G0W0 from r2SCAN, before the exciton run on Cs₂Se₂ (space group Pbam, no. 55) finished: calculated band gap by G0W0, before the exciton = 3.20 eV
G0W0 from r2SCAN, before the exciton run on vaterite LuBO₃ (space group C2/c, no. 15) finished: calculated band gap by G0W0, before the exciton = 8.24 eV
G0W0 from r2SCAN, before the exciton run on NaInS₂ (space group R3̄m, no. 166) finished: calculated band gap by G0W0, before the exciton = 3.29 eV
G0W0 from r2SCAN, before the exciton run on α-GaPO₄ finished: calculated band gap by G0W0, before the exciton = 8.31 eV